At the transition-state theory on rev-vdW-DF2//r2SCAN+rVV10 level, bis(ethylcyclopentadienyl)ruthenium adsorbed on a full inhibitor layer of aniline (bound by aniline → C6H6N* + ½ H2; 3.5 per nm²), less one molecule per cell, on O-precovered W(110) (θ = 0.5 ML, threefold hollows, 2×1 structure) (1.70 nm² cell, gas at 10 Pa) (remark: not checked against measurements; with estimated vibrations) shows a log10 of the equilibrium fractional coverage by the intact molecule, ignoring reactions (250 °C) of -5.7. At the transition-state theory on r2SCAN+rVV10 level, the reaction O-H* + Ru(tmm)(CO)3 → O-Ru(CO)3(tmm·H)* (Ru(tmm)(CO)3 = tricarbonyl(trimethylenemethane)ruthenium) at a full inhibitor layer of (3-aminopropyl)triethoxysilane (bound by APTES + H* → SiC7H18NO2* + C2H6O; 0.7 per nm²) on SiOCH, modeled as methylated amorphous SiO2 with 2.8 Si-CH3 and 1.4 OH per nm² (1.45 nm² cell, gas at 10 Pa) (remark: not checked against measurements; one patch of a glass that a learned potential made; the slab may have a lower form; with estimated vibrations) shows a Arrhenius activation energy of the reaction from the adsorbed state (250 °C) of 1.59 eV, a log10 of the prefactor of the reaction from the adsorbed state in s⁻¹ (250 °C) of 13.1, a log10 of the rate constant of the reaction from the adsorbed state in s⁻¹ (250 °C) of -2.2, a log10 of the reverse rate constant in s⁻¹ (250 °C) of 3.4 and a log10 of the forward rate per site in s⁻¹, ignoring the reverse reaction (250 °C) of -10.4. According to rev-vdW-DF2//r2SCAN+rVV10, the reaction GaCl3 → GaCl2* + Cl* at a full inhibitor layer of aniline (bound by aniline + OH* → C6H6N* + H2O; 4.2 per nm²), less one molecule per cell, on amorphous HfO2 surface bearing 6.7 OH groups per nm² (1.19 nm² cell) (remark: not checked against measurements; in the adsorbed product the ligand only bridges to the surface; one patch of a glass that a learned potential made) has a reaction energy (from the separated reactants to the adsorbed products) of -0.53 eV. At the rev-vdW-DF2//r2SCAN+rVV10 level, (cyclopentadienyl)indium adsorbed on a full inhibitor layer of aniline (bound by aniline → C6H6N* + ½ H2; 4.5 per nm²) on clean TiN(100) (1.78 nm² cell) (remark: not checked against measurements; its electronic state is in doubt) shows a molecular adsorption energy (negative if bound) of -0.26 eV. At the transition-state theory on r2SCAN+rVV10 level, the reaction Ru(chd)(CO)3 → Ru(chd)(CO)2* + CO* (Ru(chd)(CO)3 = tricarbonyl(1,3-cyclohexadiene)ruthenium) at a full inhibitor layer of (dimethylamino)trimethylsilane (bound by SiMe3(NMe2) → SiC5H14N* + ½ H2; 1.9 per nm²) on clean ruthenium (0001) surface (1.57 nm² cell, gas at 10 Pa) (remark: not checked against measurements; from a constrained structure, not a true saddle; may include the layer's own decomposition; the inhibitors move aside, over an unknown barrier; the rate leaves out the wait in a deeper state, so may be far too fast; the top may be a constrained point on the way into the layer; with estimated vibrations) shows a log10 of the net rate per site in s⁻¹, ignoring competing reactions (150 °C) of 4.2. At the r2SCAN+rVV10 level, MoCl5 adsorbed on clean copper (110) surface (1.08 nm² cell) shows a change in the cell's dipole moment on adsorption (positive if its positive end points outward) of -0.77 e Å, a change in work function on adsorption of 1.15 eV, a zero-point correction to the adsorption energy of 0.01 eV and a harmonic entropy of adsorption (250 °C, 1 bar) of -194 J/(mol K). According to rev-vdW-DF2//r2SCAN+rVV10, the reaction MoO2Cl2 → MoOCl2* + O* at a full inhibitor layer of butanethiol (bound by BuSH → C4H9S* + ½ H2; 5.9 per nm²), less one molecule per cell, on bare Mo(110) (1.54 nm² cell) (remark: not checked against measurements; from a constrained structure, not a true saddle; its electronic state is in doubt; the top may be a constrained point on the way into the layer) has a transition-state energy (relative to the separated reactants) of -0.59 eV and a shift of the transition-state energy by the inhibitor (inhibited less uninhibited surface, each at its best site) of 4.05 eV. At the optB88-vdW//r2SCAN+rVV10 level, the reaction Si2H6 → SiH2(SiH3)* + H* (with one of the surface's OH pulled off it and onto the Si, so that the unit has no bond to the surface) on amorphous Al2O3 surface bearing 7.2 OH groups per nm² (1.11 nm² cell) (remark: r2SCAN+rVV10 missed its lab check on barriers; a lower path may exist; one patch of a glass that a learned potential made; the saddle may be that of another motion; the slab has a lower form) shows a transition-state energy (relative to the separated reactants) of 0.79 eV.